When the initial uptake of SiH3(NSi2H6) with no inhibitor on Si(100)-(2×1), with one H on each dimer atom versus methylated amorphous SiO2 (a model of SiOCH), with 2.8 Si-CH3 and 1.4 OH per nm² (precursor at 10 Pa) is calculated with transition-state theory on optB88-vdW//r2SCAN+rVV10 (no better than guessing on published processes) (remark: r2SCAN+rVV10 missed its lab check on sticking probabilities; first steps on ideal surfaces, not a film's selectivity; one patch of a glass that a learned potential made; the slab may have a lower form; this approach missed its lab check on selectivity), the log10 of the uptake rate on H-terminated Si over that on SiOCH (150 °C) is -11.3, the log10 of the uptake rate on H-terminated Si over that on SiOCH (250 °C) is -9.0 and the log10 of the uptake rate on H-terminated Si over that on SiOCH (350 °C) is -7.5.